r²SCAN on HSE06 geometries predicts that iron at an interstitial site (Feᵢ) in Si (charge 0, spin 1, about Td symmetry, nucleus: Si with 4 Si at 2.36 Å, 5.94 Å from the atom with the most spin, mean of 12 alike) (remark: the isotropic part lacks core polarization) has an isotropic ²⁹Si hyperfine coupling a of 0.80 MHz and an axial ²⁹Si hyperfine coupling b (A∥ = a + 2b) of -0.12 MHz.

DD-PBE0 on HSE06 geometries gives Mg on Si's site next to a vacancy of C in 4H-SiC (space group P63mc) (4H polytype, charge -1, spin 1/2, on the hexagonal site of C and the quasi-cubic site of Si, about Cs symmetry, nucleus: Si with 3 C at 1.87 to 1.91 Å, 3.2 Å from the atom with the most spin, mean of 2 alike) (remark: the isotropic part lacks core polarization) an isotropic ²⁹Si hyperfine coupling a of -63.1 MHz and an axial ²⁹Si hyperfine coupling b (A∥ = a + 2b) of -9.43 MHz.